Calculated properties

DFT-PBEsol gives Ti₂Ge (space group I4/mcm) a ΔE_f of -0.63 eV/atom.

SCAN predicts that KHBr₂ (space group I4/mcm) (remark: doubtful: it includes the strain energy of another functional's geometry) has a ΔE_f of -1.23 eV/atom.

PET-OMat-S (machine-learned potential) predicts that the (010) facet of Bi₂AsS₂ (space group C2/m) (8.1 Å film) has a γ_surf of 0.43 J/m2.

RS-DDH predicts that CsRbK₂Pt₂Te₄ (space group C2) has a calculated VBM–CBM gap of 1.77 eV.

LAK predicts that substitutional N on the C site (site 1 of 4) in Ta₆TiC₇ (space group R3̄m) (14.3% N) has an electronic density of states near the Fermi level (within about 0.4 eV) of 0.308 states/eV per atom.

DFT-r2SCAN gives orthorhombic SrNbO₃ an electronic density of states near the Fermi level (within about 0.4 eV) of 0.275 states/eV per atom.

r²SCAN+rVV10 predicts that the (110) facet of Co₅CuGa₄ (space group P4/mmm) (8.0 Å film) (remark: doubtful: it includes the strain energy of another functional's geometry) has a γ_surf of 1.76 J/m2.

DFT-HSE06 gives the (11-20) surface of Zr3O (space group P6322) (8.4 Å film) a calculated VBM–CBM gap of 0.00 eV.

PET-OMat-S (machine-learned potential) predicts that BaLa₂Co (space group R3m) has a ΔE_f of -0.06 eV/atom.

DFT-HSE06 predicts that the (010) facet of CaLa₂Zn (space group Immm) (10.8 Å film) has an electronic density of states near the Fermi level (within about 0.2 eV) of 0.842 states/eV per atom.

PET-OMat-S (machine-learned potential) predicts that the (100) facet of Rh₃Ni (space group I4/mmm) (5.6 Å film) has a γ_surf of 2.32 J/m2.

DFT-r2SCAN predicts that the (100) facet of TiAl₆ (space group C2/m) (4.7 Å film) has an average nearest-neighbour interatomic distance of 2.719 Å, a vertical distance between the film's topmost and bottommost nuclei of 3.543 Å and a minimum atomic pair distance r_min of 2.703 Å.

HISS gives a (112̄0) slab of GdB₂ (gadolinium diboride) (about 8 Å thick, with Hf for the outermost Gd) a WF of 4.17 eV.

EAM (force field) predicts that Ni₃Cu₂Al (space group P3̄m1) has a Hill-averaged shear modulus G_H of 46.49 GPa, an E_VRH of 120.6 GPa, an elastic modulus C11 of 176.9 GPa, an elastic modulus C12 of 67.33 GPa, an elastic modulus C13 of 52.37 GPa and an elastic modulus C33 of 195.0 GPa.

rev-vdW-DF2 gives the (001) facet of Au₅Ag₆Cu (space group Immm) (12.0 Å film) an electronic density of states near the Fermi level (within about 0.2 eV) of 0.289 states/eV per atom.

DFT-r2SCAN gives Fe₃InSn₂ (space group Cmmm) (remark: not the ground state) a mean atomic volume of 18.2 A^3/atom.

DFT-PBEsol predicts that the neutral Ir vacancy (site 3 of 4) in Ti₂Ir₉Ni (space group P4/mmm) (48-atom cell) has an electronic density of states near the Fermi level (within about 0.4 eV) of 0.965 states/eV per atom.

DFT-r2SCAN predicts that Hf₃Ti₃Ge₂Si (space group P6̄2m) has an electronic density of states near the Fermi level (within about 0.2 eV) of 0.471 states/eV per atom.

DFT-r2SCAN gives the (100) surface of YZrAs (space group P4/nmm) (4.1 Å film) a γ_surf of 1.42 J/m2.

HSE06+D3 gives the neutral Te vacancy (site 1 of 3) in ScSb₃Se₃Te₃ (space group Cm) (30-atom cell) a calculated max. energy gap near E_F of 0.375 eV and a calculated HOMO-LUMO energy gap ΔE_HL of 0.375 eV.

DFT-HSE06 gives Na₂FeSe₂ (space group Ibam) (remark: not the ground state) a calculated max. energy gap near E_F of 1.843 eV, a calculated HOMO-LUMO energy gap ΔE_HL of 1.843 eV and a maximum site-projected spin moment of 3.521 μB.

DFT-r2SCAN predicts that the (110) facet of C11b Zr₂Cu (4.5 Å film) has a WF of 3.94 eV.

DFT-r2SCAN gives HfZrGe₂O₈ (space group Pm) a cell parameter a of 4.603 Å, a cell parameter along the b axis of 3.082 Å and a c of 9.301 Å.

DFT-PBEsol predicts that Ba₈Au₂P (space group C2/m) has a mean atomic volume of 46.6 A^3/atom.